Simulation summary

- Ti$_{2}$MnIn (P4/mmm, No. 123), (110)-oriented surface, 8.5 Å film: DFT-HSE06 calculated E$_{g}$ 0.0 eV